compound	space group	system	method	remark	result
Au(AsF6)F	P21/c, #14	-	r²SCAN+rVV10	-	electric field gradient V_zz at Au -20.9 ×10²¹ V/m²; quadrupole asymmetry parameter for gold 0.47; magnitude of the Au quadrupole coupling constant 276 MHz; highest nuclear quadrupole resonance frequency of gold 143 MHz
Cu2CdSiTe4(001) with an AuSn(10-11) overlayer	-	-	r²SCAN+rVV10	this method failed a lab check: work of separation	work of interfacial separation 0.53 J m⁻²
K2(OH)Br	P21/m, #11	native potassium interstitial, defect formation energy minimized over growth conditions	r²SCAN with HSE06 band edges	-	E_form (E_F at midgap) -0.21 eV
W3MoSe6S2	P3m1, #156	electrons	HSE06 with spin–orbit coupling	-	highest power factor normalised by the relaxation time at 300 K 4.3 ×10¹⁰ W/(m K² s); highest power factor normalised by the relaxation time at 600 K 8.4 ×10¹⁰ W/(m K² s); highest power factor normalised by the relaxation time at 900 K 15 ×10¹⁰ W/(m K² s)
GaAl2N3	Cm, #8	-	r2SCAN	signs depend on the cell's orientation	electrooptic constant r53 0.33 pm/V; electrooptic constant r31 0.13 pm/V; electrooptic constant r23 0.08 pm/V; electrooptic constant r42 0.00 pm/V
CaPt2In3	Pn-3m, #224	-	r2SCAN	-	electric field gradient V_zz at Pt 25.2 ×10²¹ V/m²; quadrupole asymmetry parameter for platinum 0.00
SrAl2Sb2	R-3m, #166	-	r²SCAN with spin–orbit coupling	The undoped crystal's own electrons and holes change the coefficient by 10 μV/K or more up to 10¹⁸ per cm³ at 300 K, up to 10¹⁹ at 600 K and up to 10¹⁹ at 900 K, and the second set's often at heavier doping and lower temperature too. Those values, of which some even have their sign reversed, hang on the gap, and on giving electrons and holes the same relaxation time. r2SCAN usually makes a gap too narrow. HSE06 gives these bands a gap of 0.29 eV	Seebeck coefficient at zero doping and T = 300 K -11 μV/K
NaBa2Cu3S5	C2/m	on the r2SCAN structure	G0W0 from r²SCAN	-	calculated minimum direct band gap 2.51 eV
VMnRu4Si2	R-3m	-	r²SCAN with spin–orbit coupling	-	m_orb(Mn) for M ∥ c 0.028 μ_B; orbital moment μ_L of Mn for spins parallel to the a axis 0.028 μ_B
SrCa2Ir	Cmcm, #63	-	r2SCAN	-	electric field gradient V_zz at Ir 7.53 ×10²¹ V/m²; quadrupole asymmetry parameter for iridium 0.69; magnitude of the Ir quadrupole coupling constant 149 MHz; highest nuclear quadrupole resonance frequency of iridium 80.1 MHz
alpha-AlF3	R-3c	Ti on Al's site, in the growth that favours it most	r²SCAN with HSE06 band edges	-	formation energy in the +1 charge state with the Fermi level at the valence band maximum -5.05 eV; formation energy in the 0 charge state with the Fermi level at the valence band maximum 0.34 eV; formation energy in the -1 charge state with the Fermi level at the valence band maximum 9.06 eV
barium metaniobate (BaNb2O6)	Pbam, #55	native niobium interstitial, defect formation energy minimized over growth conditions	r²SCAN with HSE06 band edges	further charges may be stable	formation energy in the +5 charge state with the Fermi level at the valence band maximum -13.96 eV; formation energy in the +4 charge state with the Fermi level at the valence band maximum -10.87 eV; formation energy in the +3 charge state with the Fermi level at the valence band maximum -7.88 eV; formation energy in the +2 charge state with the Fermi level at the valence band maximum -4.58 eV; formation energy in the +1 charge state with the Fermi level at the valence band maximum -0.93 eV
AuSbTe	C2/c	-	r²SCAN+rVV10	-	electric field gradient V_zz at Au 25.1 ×10²¹ V/m²; quadrupole asymmetry parameter for gold 0.54; magnitude of the Au quadrupole coupling constant 332 MHz; highest nuclear quadrupole resonance frequency of gold 174 MHz
WFeSi	Pnma	-	r2SCAN	-	paramagnetic Curie–Weiss temperature 107 K
MgCrB4	P6/mmm, #191	-	r2SCAN	-	paramagnetic Curie–Weiss temperature -718 K
Zn4B6O12S	I-43m, #217	holes	HSE06 with spin–orbit coupling	-	highest power factor normalised by the relaxation time at 300 K 23 ×10¹⁰ W/(m K² s); highest power factor normalised by the relaxation time at 600 K 31 ×10¹⁰ W/(m K² s); highest power factor normalised by the relaxation time at 900 K 32 ×10¹⁰ W/(m K² s)
CuNiSeS	R3m, #160	-	r2SCAN	-	paramagnetic Curie–Weiss temperature -198 K
Fe3Ni2Pd	Cmmm, #65	-	r²SCAN with spin–orbit coupling	-	m_orb(Pd) for M ∥ c 0.029 μ_B; orbital moment μ_L of Pd for spins parallel to the a axis 0.030 μ_B
PdAu2Bi4	C2/m, #12	-	r²SCAN+rVV10	-	electric field gradient V_zz at Au 4.85 ×10²¹ V/m²; quadrupole asymmetry parameter for gold 1
Hf2Mn	Fd-3m, #227	-	r²SCAN with spin–orbit coupling	-	MCA constant -3.98 MJ/m³; magneto-crystalline anisotropy energy E_MCA -1.4 meV per magnetic atom
Ba8MgAu4	C2/m, #12	-	r2SCAN	-	DOS at the Fermi level 0.82 per eV per atom; band value of the electronic specific heat coefficient 25.1 mJ/(mol K²)
zinc-blende indium monophosphide	F-43m, #216	interstitial manganese atom, defect formation energy minimized over growth conditions	r²SCAN+rVV10 with HSE06 band edges	further charges may be stable	formation energy in the +2 charge state with the Fermi level at the valence band maximum -0.18 eV; formation energy in the +1 charge state with the Fermi level at the valence band maximum 1.18 eV
I-type YbIr2Si2	-	-	r2SCAN	-	electric field gradient V_zz at Ir 0.71 ×10²¹ V/m²; quadrupole asymmetry parameter for iridium 0.00; magnitude of the Ir quadrupole coupling constant 14.0 MHz; highest nuclear quadrupole resonance frequency of iridium 6.98 MHz; electric field gradient V_zz at Si 0.42 ×10²¹ V/m²
Mg3Ni8In	R3m, #160	-	r²SCAN with spin–orbit coupling	-	MCA constant -0.038 MJ/m³; magneto-crystalline anisotropy energy E_MCA -0.0046 meV per magnetic atom
IGZO (ZnInGaO4)	R3m, #160	gadolinium replacing zinc, defect formation energy minimized over growth conditions	r²SCAN with HSE06 band edges	further charges may be stable	E_form (E_F at midgap) -0.34 eV
La2IrCl	R-3m, #166	-	r²SCAN+rVV10	-	magnitude of the Ir quadrupole coupling constant 331 MHz; highest nuclear quadrupole resonance frequency of iridium 165 MHz
YNb6Cl18	R-3, #148	-	r²SCAN+rVV10	-	nearest-neighbour bond length d(Nb–Cl) 2.44 Å; nearest-neighbour bond length d(Y–Cl) 2.64 Å
Ra2EuBiO6	R-3, #148	-	r2SCAN	-	total magnetic moment per atom 0.00 μB per atom
AuAsF6	C2/c, #15	197Au Mössbauer spectrum	r2SCAN	-	Mössbauer quadrupole splitting of gold -1.06 mm/s; electric field gradient V_zz at Au -9.81 ×10²¹ V/m²; quadrupole asymmetry parameter for gold 0.37
NpPt6B2	P6/mmm, #191	-	r2SCAN	-	electric field gradient V_zz at Pt 17.4 ×10²¹ V/m²; quadrupole asymmetry parameter for platinum 0.09; electric field gradient V_zz at B -0.12 ×10²¹ V/m²; magnitude of the B quadrupole coupling constant 0.114 MHz; highest nuclear quadrupole resonance frequency of boron 0.057 MHz
CsHgBeF6	C2, #5	-	r²SCAN shifted to the HSE06 gap	-	n(589 nm) 1.48
paraelectric SbSI	Pnma	-	HSE06 with spin–orbit coupling	-	thermopower of the undoped material at 900 K assuming DOS-proportional scattering -973 μV/K